compound, space group, method, result
tetragonal ScRu₂Ga, P4/mmm, r2SCAN, number of electrons in occupied 4p states per Ga atom 2.1; Ga 4p-band center vs. E_F (occupied states) -3.31 eV
CaMn₂O₄ marokite, -, r2SCAN+U, number of electrons in occupied 3d states per Mn atom 4.9; band center ε_3d − E_VBM of occupied Mn states -3.36 eV; number of electrons in occupied 2p states per O atom 5.2; band center ε_2p − E_VBM of occupied O states -2.90 eV
monoclinic RhBiP, P2₁/c, r2SCAN, number of electrons in occupied 4d states per Rh atom 8.3; Rh 4d-band center vs. E_F (occupied states) -3.37 eV; number of electrons in occupied 6s states per Bi atom 1.8; Bi 6s-band center vs. E_F (occupied states) -11.13 eV; number of electrons in occupied 6p states per Bi atom 3.0; Bi 6p-band center vs. E_F (occupied states) -3.25 eV
Y3Al, Pm-3m, r2SCAN, number of electrons in occupied 4d states per Y atom 2.1; Y 4d-band center vs. E_F (occupied states) -1.23 eV; number of electrons in occupied 3p states per Al atom 2.5; Al 3p-band center vs. E_F (occupied states) -1.59 eV
orthorhombic Mo₂Fe₆P₃, Pmmn, r2SCAN, number of electrons in occupied 4d states per Mo atom 5.5; Mo 4d-band center vs. E_F (occupied states) -3.04 eV; number of electrons in occupied 3d states per Fe atom 6.8; Fe 3d-band center vs. E_F (occupied states) -2.83 eV; number of electrons in occupied 3p states per P atom 3.7; P 3p-band center vs. E_F (occupied states) -5.85 eV
triclinic C₁₃H₁₀Cl₂O₃, P1̄, r2SCAN+rVV10, number of electrons in occupied 2p states per C atom 2.7; band center ε_2p − E_VBM of occupied C states -4.82 eV; number of electrons in occupied 1s states per H atom 0.7; band center ε_1s − E_VBM of occupied H states -5.82 eV; number of electrons in occupied 2p states per O atom 4.5; band center ε_2p − E_VBM of occupied O states -3.95 eV
RbPaV2O8, P-3m1, r2SCAN, number of electrons in occupied 3d states per V atom 2.9; band center ε_3d − E_VBM of occupied V states -2.63 eV; number of electrons in occupied 2p states per O atom 4.7; band center ε_2p − E_VBM of occupied O states -1.70 eV
Ag3MnBr2F6, C2/m, r2SCAN+U, number of electrons in occupied 4d states per Ag atom 9.8; Ag 4d-band center vs. E_F (occupied states) -2.24 eV; number of electrons in occupied 3d states per Mn atom 4.6; Mn 3d-band center vs. E_F (occupied states) -5.03 eV; number of electrons in occupied 4p states per Br atom 5.3; Br 4p-band center vs. E_F (occupied states) -2.49 eV
C16H15ClN2O6, P-1, r2SCAN+rVV10, number of electrons in occupied 2p states per N atom 3.0; band center ε_2p − E_VBM of occupied N states -6.63 eV; number of electrons in occupied 3p states per Cl atom 5.0; band center ε_3p − E_VBM of occupied Cl states -3.33 eV
YGa2Al, Pnma, r2SCAN, number of electrons in occupied 3p states per Al atom 2.0; Al 3p-band center vs. E_F (occupied states) -4.27 eV
CsPrSiO4, P21/m, r2SCAN, number of electrons in occupied 5p states per Cs atom 5.9; band center ε_5p − E_VBM of occupied Cs states -6.46 eV; number of electrons in occupied 5d states per Pr atom 1.2; band center ε_5d − E_VBM of occupied Pr states -2.19 eV; number of electrons in occupied 3p states per Si atom 0.9; band center ε_3p − E_VBM of occupied Si states -3.21 eV
Ba2Au6ZnAl, R-3m, r2SCAN, number of electrons in occupied 5p states per Ba atom 6.0; Ba 5p-band center vs. E_F (occupied states) -14.17 eV; number of electrons in occupied 5d states per Au atom 9.8; Au 5d-band center vs. E_F (occupied states) -4.64 eV; number of electrons in occupied 3d states per Zn atom 10; Zn 3d-band center vs. E_F (occupied states) -7.60 eV
rhombohedral BaSrRhCu, R3m, r2SCAN+rVV10, number of electrons in occupied 5p states per Ba atom 6.0; Ba 5p-band center vs. E_F (occupied states) -13.76 eV; number of electrons in occupied 4d states per Rh atom 8.9; Rh 4d-band center vs. E_F (occupied states) -1.76 eV; number of electrons in occupied 3d states per Cu atom 9.8; Cu 3d-band center vs. E_F (occupied states) -2.84 eV
orthorhombic LaMg₄Co, Pmma, r2SCAN, number of electrons in occupied 5d states per La atom 2.9; La 5d-band center vs. E_F (occupied states) -1.68 eV; number of electrons in occupied 4f states per La atom 0.3; La 4f-band center vs. E_F (occupied states) -1.40 eV; number of electrons in occupied 3d states per Co atom 8.2; Co 3d-band center vs. E_F (occupied states) -1.50 eV
tetragonal ScAu₅Zn₄, P4/mmm, r2SCAN, number of electrons in occupied 3d states per Sc atom 1.9; Sc 3d-band center vs. E_F (occupied states) -2.51 eV; number of electrons in occupied 5d states per Au atom 9.7; Au 5d-band center vs. E_F (occupied states) -5.10 eV; number of electrons in occupied 3d states per Zn atom 10; Zn 3d-band center vs. E_F (occupied states) -7.86 eV
LaYMg2Ag4, R-3m, r2SCAN, number of electrons in occupied 4d states per Ag atom 9.8; Ag 4d-band center vs. E_F (occupied states) -5.15 eV
monoclinic LaZrTa₃O₁₁, C2, r2SCAN, number of electrons in occupied 5d states per Ta atom 2.3; band center ε_5d − E_VBM of occupied Ta states -3.81 eV; number of electrons in occupied 2p states per O atom 4.9; band center ε_2p − E_VBM of occupied O states -2.38 eV
FeInGaF6, C2, r2SCAN+U, number of electrons in occupied 4s states per Ga atom 0.4; band center ε_4s − E_VBM of occupied Ga states -8.28 eV; number of electrons in occupied 4p states per Ga atom 0.6; band center ε_4p − E_VBM of occupied Ga states -6.32 eV; number of electrons in occupied 2p states per F atom 5.6; band center ε_2p − E_VBM of occupied F states -5.14 eV
C16H14N2O3, P-1, r2SCAN+rVV10, number of electrons in occupied 2p states per N atom 3.5; band center ε_2p − E_VBM of occupied N states -6.04 eV
monoclinic Ca₃NiSn₃, C2/m, r2SCAN, number of electrons in occupied 3d states per Ni atom 9.0; Ni 3d-band center vs. E_F (occupied states) -1.54 eV; number of electrons in occupied 5s states per Sn atom 1.6; Sn 5s-band center vs. E_F (occupied states) -7.38 eV; number of electrons in occupied 5p states per Sn atom 3.6; Sn 5p-band center vs. E_F (occupied states) -2.17 eV
monoclinic NiFe₂I₈, C2/m, r2SCAN+U+rVV10, number of electrons in occupied 3d states per Ni atom 8.5; band center ε_3d − E_VBM of occupied Ni states -3.78 eV; number of electrons in occupied 3d states per Fe atom 6.1; band center ε_3d − E_VBM of occupied Fe states -5.46 eV; number of electrons in occupied 5p states per I atom 5.4; band center ε_5p − E_VBM of occupied I states -1.62 eV
rhombohedral Sr₄CaY₃Te₈, R3̄m, r2SCAN+rVV10, number of electrons in occupied 4d states per Y atom 2.1; number of electrons in occupied 5s states per Te atom 1.7; Te 5s-band center vs. E_F (occupied states) -12.47 eV; number of electrons in occupied 5p states per Te atom 5.0; Te 5p-band center vs. E_F (occupied states) -4.09 eV
Nd4Si3S12, R3c, r2SCAN, number of electrons in occupied 5d states per Nd atom 1.7; number of electrons in occupied 3p states per Si atom 2.2; number of electrons in occupied 3p states per S atom 4.7; band center ε_3p − E_VBM of occupied S states -2.24 eV
tetragonal TlOsO₄, I4₁/a, r2SCAN, number of electrons in occupied 6s states per Tl atom 1.9; Tl 6s-band center vs. E_F (occupied states) -4.28 eV; number of electrons in occupied 6p states per Tl atom 0.5; Tl 6p-band center vs. E_F (occupied states) -5.87 eV; number of electrons in occupied 5d states per Os atom 4.9; Os 5d-band center vs. E_F (occupied states) -7.55 eV